r²SCAN+rVV10 gives CsFeZrSe$_3$ (P2$_1$/m) a mean electron effective mass of 1.00 electron masses. r²SCAN+rVV10 predicts that C14H20N2O3 (C2) has an electrons per atom (filled shells, N 2p) of 3.6 and a band centre from the valence band top (filled shells, N 2p) of -6.01 eV. r²SCAN predicts that Y$_3$Zn$_3$Sn$_2$ (Cmcm) has a sizes of spin moments (with spin-orbit coupling, Y) of 0.19 μB and a net spin moment (with spin-orbit coupling) of 1.52 μB per formula unit. r²SCAN predicts that scandium orthophosphate (P6$_4$22) has a formation energy of -3.01 eV per atom. r²SCAN gives Sc$_2$MgIn$_3$ (Cmmm) a field gradient Vzz (Sc) of 0.38 ×10²¹ V/m², a field gradient's asymmetry (Sc) of 0.19, a quadrupole coupling size (Sc) of 2.03 MHz, a highest NQR line (Sc) of 0.433 MHz, a field gradient Vzz (Mg) of 1.05 ×10²¹ V/m² and a field gradient's asymmetry (Mg) of 0.82. r²SCAN predicts that monoclinic CePd3As2 (C2/m) has a plasma frequency of 1.89 eV, a rms Fermi velocity of 2.23 ×10⁵ m/s, a resistivity times mean free path of 33.7 ×10⁻¹⁶ Ω m², a lowest plasma frequency of 1.49 eV, a highest plasma frequency of 2.17 eV and a resistivity times mean free path along best axis of 28.2 ×10⁻¹⁶ Ω m². r²SCAN gives MnCuAu (I4mm) a mean Bader basin volume (Mn) of 11.1 Å³, a mean Bader basin volume (Cu) of 12.8 Å³ and a mean Bader basin volume (Au) of 20.1 Å³. r²SCAN shifted to the HSE06 gap + spin-orbit coupling gives KAlPo$_2$ (I4/mcm) a calculated onset above band gap of 0.50 eV, an onset of direct absorption at 10 per μm of 2.28 eV, a direct absorption at 589 nm of 3.7 per μm and an efficiency of an ideal solar cell 0.5 μm thick by direct absorption of 17.5 %. r²SCAN gives ordered Hf$_{0.5}$Zr$_{0.5}$Al$_2$ (F$\bar{4}$3m) a states at Fermi level with spin-orbit coupling of 0.18 per eV per atom and a cohesive energy with spin-orbit coupling of 4.88 eV/atom. r²SCAN gives Y$_2$Rh$_2$Sn (C2/c) a resistivity times mean free path along worst axis of 30.2 ×10⁻¹⁶ Ω m². r²SCAN+rVV10 shifted to the HSE06 gap predicts that NaZrBr$_4$ (P2/m) has a refractive index at long wavelengths of 2.07, an electronic permittivity of 4.30, a refractive index at 589 nm of 2.34, a birefringence at long wavelengths of 0.375, a birefringence at 589 nm of 1.063 and an onset of direct absorption at 1 per μm of 1.59 eV. r²SCAN predicts that AgGa$_5$Al$_2$ (P1) has an elastic constant (C45) of 2.5 GPa, an elastic constant (C46) of 1.0 GPa and an elastic constant (C56) of 2.0 GPa.